crystal & symmetry & method & result \\
\hline
monoclinic ordered UAs0.5P0.5 & P2/m, No. 10 & r2SCAN & volume per atom 24.5 Å3/atom \\
LiMgAlF6 & P2 & HSE06 & calculated minimum direct energy gap 10.24 eV \\
tetragonal BiFMgNi2Y4 & I4/mcm, No. 140 & r2SCAN & formation energy per atom -1.09 eV per atom \\
hexagonal vanadium gallium carbide (V2GaC) & P63/mmc, No. 194 & r2SCAN & net magnetization 0.00 μ_B/atom \\
U2Co2Sn & Pbam & r2SCAN & bulk modulus K 97 GPa \\
Hg2SnF6 & C2/m & PBE & net magnetization 0.00 μ_B/atom \\
rhombohedral potassium silver molybdenum fluoride (KAg2MoF6) & R-3, No. 148 & r²SCAN+U & formation energy per atom -2.20 eV per atom \\
Rb2Ti4O9 & C2/m & r²SCAN+rVV10 & shear modulus 41 GPa; Young's modulus of elasticity 105 GPa \\
triclinic Cl2Mn9O8 & P1, No. 1 & r2SCAN & calculated minimum direct energy gap 0.65 eV \\
hexagonal cobalt silicide (Co3Si) & P63/mmc, No. 194 & r2SCAN & mass density 8.03 g cm⁻³; energy relative to the most stable decomposition products 96 meV per atom; E_coh per atom 4.86 eV per atom; N(EF) 0.57 per eV per atom \\
orthorhombic manganese vanadium oxide (Mn2VO4) & Imma, No. 74 & r²SCAN+U & volume per atom 11.2 Å3/atom \\
NbP & I41md & r2SCAN & volume per atom 16.0 Å3/atom \\